Calculated properties

Mn4AsP3 [Pmm2] was studied in r²SCAN, where its mean Bader charge (Mn) equals 0.92 e, its mean Bader charge (As) equals -0.73 e and its mean Bader charge (P) equals -0.98 e.